First-principles data

formula, case, theory, remark, result
anatase TiO2, "Ti vacancy defect, charge -4, atom: Ti with 6 O at 1.80 to 2.17 Å, 2.9 Å from the defect", HSE06 ΔSCF on r2SCAN geometries, "such values missed their lab check, which had only other elements", Ti 2p XPS chemical shift relative to the defect-free host -0.88 eV
metal-insulator-metal stack of monoclinic (010) HfO2 with (001) TiN electrodes, Ti atom (bonded to 5 N at 2.05 to 2.15 Å and 1 O at 2.16 Å; bonded to the added O; in the electrode's outer plane) at interstitial O (2.1 Å into the monoclinic HfO2(010) from the electrode's outer plane) in a stack, LAK ΔSCF on r2SCAN geometries, "atoms' shifts narrowly missed their lab check; one small model of the interface; the stack has a lower, rebuilt form; includes a wider rearrangement of the stack; atoms move off their sites", Ti 2p chemical shift relative to the same atom in the absence of the defect -0.03 eV